Calculated properties

- HfO2/nitrided SiO2 on Si(001), O atom (bonded to 2 Si at 1.64 to 1.69 Å with an angle of 144°; 3.4 Å from the defect's centre; 1.2 Å into the amorphous SiO2 from the Si/SiO2 interface at the channel's lower face) at a Si dangling bond (backed by three Si) (charge 0; spin moment 1 μB; 0.5 Å into the Si from the Si/SiO2 interface at the channel's lower face) in a stack: DFT-HSE06 (remark: one small model of the interface) q_IAO(O) in the ground state -0.89 e
- SiO2 on Si(001), O atom (bonded to 2 Si at 1.60 to 1.62 Å with an angle of 143°; 3.8 Å from the defect's centre; 0.1 Å into the Si from the interface) at N on Si's site with added H (charge 0; 3.5 Å into the Si from the interface) in a stack: DFT-HSE06 (remark: one small model of the interface) q_IAO(O) in the ground state -0.92 e
- amorphous Al2O3 on an amorphous In3GaZn2O8 substrate, O atom (bonded to 1 H at 0.97 Å, 1 Al at 1.96 Å and 2 In at 2.19 to 2.46 Å; bonded to the added H; 0.5 Å into the amorphous Al2O3 from the interface) at interstitial H (charge +1; 1.2 Å into the amorphous Al2O3 from the interface) in a stack: DFT-HSE06 (remark: one small model of the interface; includes a wider rearrangement of the stack) q_IAO(O) in the ground state -0.75 e
- amorphous HfO2 on an amorphous Al2O3 substrate, O atom (bonded to 1 Al at 1.84 Å and 3 Hf at 2.07 to 2.46 Å; 0.5 Å into the amorphous HfO2 from the interface) in a stack: DFT-HSE06 (remark: one small model of the interface) q_IAO(O) in the ground state -0.82 e
- amorphous HfO2 on an amorphous InGaZn4O7 substrate, O atom (bonded to 2 Zn at 2.02 to 2.12 Å, 1 Hf at 2.10 Å and 1 In at 2.34 Å; 2.7 Å from the defect's centre; 1.0 Å into the amorphous InGaZn4O7 from the interface) at an O vacancy with added F (charge +1; 0.3 Å into the amorphous InGaZn4O7 from the interface) in a stack: DFT-HSE06 (remark: one small model of the interface) q_IAO(O) in the ground state -1.07 e
- SiO2/Al0.25Ga0.75N (polar faces), O atom (bonded to 1 Si at 1.67 Å, 1 Al at 1.95 Å and 1 Ga at 2.20 Å; 0.8 Å into the amorphous SiO2 from the interface at the metal face (0001) of Al0.25Ga0.75N) in a stack: DFT-HSE06 (remark: one small model of the interface) q_IAO(O) in the ground state -0.86 e
- Al2O3 on GaN(0001), O atom (bonded to 3 Al at 1.81 to 1.94 Å; 2.1 Å from the defect's centre; 4.7 Å into the amorphous Al2O3 from the interface at the Ga face (0001) of GaN) at an O vacancy (charge 0; 4.8 Å into the amorphous Al2O3 from the interface at the Ga face (0001) of GaN) in a stack: DFT-HSE06 (remark: one small model of the interface; the glass has partly ordered) q_IAO(O) in the ground state -0.90 e
- layer of (001)-oriented m-HfO2 with an amorphous SiO2 underlayer, O atom (bonded to 2 Si at 1.69 to 1.70 Å and 1 Hf at 2.32 Å; 6.4 Å from the defect's centre; 0.6 Å into the amorphous SiO2 from the interface) at interstitial H (charge +1; 0.4 Å into the amorphous SiO2 from the interface) in a stack: DFT-HSE06 (remark: one small model of the interface) q_IAO(O) in the ground state -0.88 e
- amorphous SiO2 on the (010) surface of β-Ga2O3, O atom (bonded to 1 Si at 1.67 Å and 2 Ga at 1.88 to 1.99 Å; 0.4 Å into the amorphous SiO2 from the interface) in a stack: DFT-HSE06 (remark: one small model of the interface) q_IAO(O) in the ground state -0.83 e
- Al2O3/Si(001), O atom (bonded to 2 Al at 1.69 to 1.71 Å with an angle of 121°; 2.5 Å into the amorphous Al2O3 from the interface) in a stack: DFT-HSE06 (remark: one small model of the interface) q_IAO(O) in the ground state -0.93 e
- amorphous HfO2 on an amorphous InGaZnO4 substrate, O atom (bonded to 1 Ga at 1.92 Å, 1 Zn at 1.97 Å and 1 In at 2.07 Å; 6.4 Å into the amorphous InGaZnO4 from the interface) in a stack: DFT-HSE06 (remark: one small model of the interface) q_IAO(O) in the ground state -0.97 e
- Al2O3 on Al0.25Ga0.75N(0001), O atom (bonded to 3 Al at 1.76 to 1.93 Å; 4.4 Å from the defect's centre; 1.4 Å into the amorphous Al2O3 from the interface at the N face (000-1) of Al0.25Ga0.75N) at an O vacancy (charge +2; 1.1 Å into the amorphous Al2O3 from the interface at the N face (000-1) of Al0.25Ga0.75N) in a stack: DFT-HSE06 (remark: one small model of the interface; the glass has partly ordered; includes a wider rearrangement of the stack) q_IAO(O) in the ground state -0.91 e
- SiO2 on (001)-oriented Si0.75Ge0.25 strained to match the silicon lattice, O atom (bonded to 2 Si at 1.61 to 1.62 Å with an angle of 157°; 4.7 Å into the amorphous SiO2 from the interface) in a stack: DFT-HSE06 (remark: one small model of the interface; the alloy is an ordered stand-in) q_IAO(O) in the ground state -0.92 e
- a-Al2O3 on monolayer WSe2, O atom (bonded to 2 Al at 1.69 to 1.72 Å with an angle of 117°; 1.7 Å into the amorphous Al2O3 from the interface) in a stack: HSE06 on HSE06+D3(BJ) geometries (remark: one small model of the interface) q_IAO(O) in the ground state -0.97 e
- orthorhombic Hf0.5Zr0.5O2(100) film on an amorphous SiO2 substrate, O atom (bonded to 1 Si at 1.61 Å and 1 Hf at 2.12 Å with an angle of 126°; 0.7 Å into the amorphous SiO2 from the interface) in a stack: DFT-HSE06 (remark: one small model of the interface; the alloy is an ordered stand-in) q_IAO(O) in the ground state -0.90 e
- Al2SiO5/GaN(0001), O atom (bonded to 3 Al at 1.76 to 1.95 Å; 2.7 Å into the amorphous Al2SiO5 from the interface at the Ga face (0001) of GaN) in a stack: DFT-HSE06 (remark: one small model of the interface) q_IAO(O) in the ground state -0.92 e
- cation-terminated In0.5Ga0.5As(001)/Al2O3 heterostructure, O atom (bonded to 3 Al at 1.72 to 1.86 Å; 1.7 Å into the amorphous Al2O3 from the interface) in a stack: DFT-HSE06 (remark: one small model of the interface; the alloy is an ordered stand-in) q_IAO(O) in the ground state -0.92 e
- amorphous SiO2 on rutile SnO2(101), O atom (bonded to 2 Si at 1.61 to 1.67 Å with an angle of 122°; 1.9 Å into the amorphous SiO2 from the interface) in a stack: DFT-HSE06 (remark: one small model of the interface) q_IAO(O) in the ground state -0.94 e
- Hf0.5Zr0.5O2/SiO2 (IL)/Si(001), O atom (bonded to 2 Si at 1.61 to 1.64 Å with an angle of 147°; 2.6 Å into the amorphous SiO2 from the Si/SiO2 interface at the channel's lower face) in a stack: DFT-HSE06 (remark: one small model of the interface) q_IAO(O) in the ground state -0.92 e
- amorphous HfO2 on an amorphous In3GaZn2O8 substrate, O atom (bonded to 3 Hf at 2.00 to 2.21 Å; 0.3 Å from the defect's centre; 4.3 Å into the amorphous HfO2 from the interface) at an O vacancy (charge +2; 4.4 Å into the amorphous HfO2 from the interface) in a stack: DFT-HSE06 (remark: one small model of the interface; includes a wider rearrangement of the stack; atoms move off their sites; the defect has rebonded away from its first site) q_IAO(O) in the ground state -0.80 e
- ZrO2/SiO2 (IL)/Si(001), O atom (bonded to 4 Zr at 2.12 to 2.35 Å; 4.0 Å into the amorphous ZrO2 from the SiO2/ZrO2 interface nearest the channel's upper face) in a stack: DFT-HSE06 (remark: one small model of the interface) q_IAO(O) in the ground state -0.81 e
- Al2O3 on In-terminated InP(001), O atom (bonded to 3 Al at 1.78 to 1.94 Å; 6.0 Å into the amorphous Al2O3 from the interface) in a stack: DFT-HSE06 (remark: one small model of the interface) q_IAO(O) in the ground state -0.88 e
- amorphous SiO2 on an amorphous InGaZnO4 substrate, O atom (bonded to 1 Ga at 1.83 Å and 3 Zn at 2.02 to 2.27 Å; 6.9 Å into the amorphous InGaZnO4 from the interface) in a stack: DFT-HSE06 (remark: one small model of the interface) q_IAO(O) in the ground state -1.12 e
- amorphous Al2O3 on an amorphous InGaZn4O7 substrate, O atom (bonded to 1 Ga at 1.87 Å and 3 Zn at 1.94 to 2.12 Å; 2.2 Å into the amorphous InGaZn4O7 from the interface) in a stack: DFT-HSE06 (remark: one small model of the interface) q_IAO(O) in the ground state -1.17 e
- GeO2/Ge(111), O atom (bonded to 2 Ge at 1.73 to 1.74 Å with an angle of 142°; 5.7 Å into the amorphous GeO2 from the interface) in a stack: DFT-HSE06 (remark: one small model of the interface) q_IAO(O) in the ground state -0.83 e
- amorphous Al2O3 on an amorphous InGa3Zn2O8 substrate, O atom (bonded to 3 Al at 1.80 to 1.89 Å; 4.8 Å into the amorphous Al2O3 from the interface) in a stack: DFT-HSE06 (remark: one small model of the interface) q_IAO(O) in the ground state -0.88 e
- SiO2/GaN(1-100), O atom (bonded to 2 Si at 1.60 to 1.61 Å with an angle of 140°; 5.9 Å into the amorphous SiO2 from the interface) in a stack: DFT-HSE06 (remark: one small model of the interface) q_IAO(O) in the ground state -0.93 e
- SiO2/Si3N4 interface, O atom (bonded to 2 Si at 1.59 to 1.61 Å with an angle of 134°; 4.1 Å from the defect's centre; 0.7 Å into the amorphous SiO2 from the interface) at an O vacancy (charge 0; 2.7 Å into the amorphous SiO2 from the interface) in a stack: DFT-HSE06 (remark: one small model of the interface) q_IAO(O) in the ground state -0.93 e
- amorphous Al2O3 on an amorphous SiO2 substrate, O atom (bonded to 1 Si at 1.61 Å and 1 Al at 1.74 Å with an angle of 132°; 5.3 Å from the defect's centre; 0.5 Å into the amorphous Al2O3 from the interface) at an O vacancy (charge 0; 0.6 Å into the amorphous Al2O3 from the interface) in a stack: DFT-HSE06 (remark: one small model of the interface) q_IAO(O) in the ground state -0.92 e
- HfO2/SiO2/Si0.75Ge0.25(001) (channel strained to Si), O atom (bonded to 1 P at 1.63 Å and 1 Si at 1.64 Å with an angle of 151°; bonded to the added P; at the Si0.75Ge0.25/SiO2 interface at the channel's lower face) at a Si dangling bond (backed by two Ge and one O) with P in place of the Si (charge 0; 0.3 Å into the Si0.75Ge0.25 from the Si0.75Ge0.25/SiO2 interface at the channel's lower face) in a stack: DFT-HSE06 (remark: one small model of the interface; the alloy is an ordered stand-in) q_IAO(O) in the ground state -0.85 e
- amorphous HfO2 on an amorphous InGa3Zn2O8 substrate, O atom (bonded to 2 Ga at 1.94 to 2.15 Å, 1 Zn at 1.98 Å and 1 In at 2.21 Å; 2.3 Å from the defect's centre; 4.7 Å into the amorphous InGa3Zn2O8 from the interface) at an O vacancy (charge +2; 4.1 Å into the amorphous InGa3Zn2O8 from the interface) in a stack: DFT-HSE06 (remark: one small model of the interface; includes a wider rearrangement of the stack; atoms move off their sites) q_IAO(O) in the ground state -0.89 e
- amorphous La2O3 on an amorphous HfO2 substrate, O atom (bonded to 1 Hf at 2.00 Å and 3 La at 2.51 to 2.63 Å; 1.3 Å into the amorphous La2O3 from the interface) in a stack: DFT-HSE06 (remark: one small model of the interface) q_IAO(O) in the ground state -0.75 e